Computed values

| Formula | Symmetry | Method | Remark | Result |
|---|---|---|---|---|
| C$_9$H$_4$Cl$_6$O$_4$ | P2$_1$ | r2SCAN+rVV10 | - | energy above hull 182 meV/atom; cohesive energy 4.69 eV/atom; density 1.94 g/cm³ |
| NiIr$_2$F$_9$ | P321 | HSE06 | - | computed least direct gap 0.45 eV |
| SrCdZnO$_3$ | P2$_1$/m | r²SCAN | - | energy above hull 42 meV/atom; cohesive energy 4.07 eV/atom; density 6.45 g/cm³ |
| C$_5$H$_4$OS$_3$ | P2$_1$/c | r2SCAN + spin-orbit coupling | - | valence spin splitting 0.00 meV; valence spin splitting coefficient α 0.00 eV Å; conduction spin splitting 0.00 meV; conduction spin splitting coefficient α 0.00 eV Å |
| Sr$_3$In$_2$(PO$_4$)$_4$ | P2$_1$/c | r²SCAN | - | electrons per atom (filled shells, O 2p) 5.0; band centre from the valence band top (filled shells, O 2p) -2.41 eV |
| LiPaVO5 | C2/c | r²SCAN | - | nearest neighbours (V–O) 1.77 Å; nearest neighbours (Li–O) 1.95 Å; nearest neighbours (Pa–O) 2.16 Å |
| ThSb$_2$ | P4/nmm | r2SCAN+rVV10 | metallic, and in good metals electrons carry most of the heat | electronic thermal conductivity by Wiedemann Franz at 300 K (r2SCAN) 32 W/(m K); bulk over shear modulus 2.32; longitudinal sound speed 3.76 km/s; transverse sound speed 1.97 km/s; mean sound speed 2.20 km/s; Debye temperature 212 K; minimum lattice thermal conductivity 0.45 W/(m K) |
| Ba3Al2Se6 | C2/c | r2SCAN+rVV10 | - | elastic constant (C11) 83.7 GPa; elastic constant (C12) 16.7 GPa; elastic constant (C13) 15.7 GPa; elastic constant (C22) 64.9 GPa; elastic constant (C23) 25.8 GPa; elastic constant (C33) 47.1 GPa |
| Ba$_2$FeInO$_6$ | P4/mmm | r2SCAN+U | - | permittivity at 633 nm (ε1) 4.1; permittivity at 633 nm (ε2) 3.5 |
| Co$_2$TiTe$_3$ | P2$_1$/m | r2SCAN+rVV10 | - | largest spin moment within a sphere 1.79 μB |
| Fr$_3$(HSeO$_4$)(SeO$_4$) | Cm | r²SCAN | - | mean Bader basin volume (Fr) 39.9 Å³; mean Bader basin volume (H) 1.3 Å³; mean Bader basin volume (Se) 8.7 Å³; mean Bader basin volume (O) 18.4 Å³ |
| Mg$_2$NiGe | P6$_3$/mmc | r²SCAN | - | mean interband ε2 from 800 to 2500 nm 16 |